Calculated properties

| compound | space group | theory | remark | mean electron effective mass [m_e] |
|---|---|---|---|---|
| KSbTe₂ | R3̄m, #166 | GGA-PBEsol | - | 0.14 |
| Bi2S2BrI | Pmm2 | LDA | doubtful: it relaxed to a cell whose proportions differ from the given one's by over 8% | 0.16 |
| Cd₂MgS₂Te | Imm2, #44 | mBEEF | - | 0.20 |
| LiSr₂O₆I | R3̄, #148 | r2SCAN+D4 | - | 0.71 |
| Pb₄Hg₂Se₄TeS | Cm, #8 | r²SCAN | doubtful: the gap is so narrow that the bands may be inverted | 0.22 |
| BeSnPAs | I2₁2₁2₁, #24 | LDA | - | 0.29 |
| Ag₂Al₂TeSe₃ | C2, #5 | GGA-PBEsol | - | 0.12 |
| Mg3HfZr2Ir3Al3 | Imm2 | r²SCAN | doubtful | 1.26 |
| In7PAs6 | R3m | HISS | - | 0.05 |
| KHBr₂ | R3̄m, #166 | LDA | - | 0.42 |
| CsAuCdTe₂ | Cmme, #67 | GGA-PBEsol | doubtful | 0.38 |
| Sr2Ti2SnO8 | C2/m | r²SCAN | doubtful | 2.46 |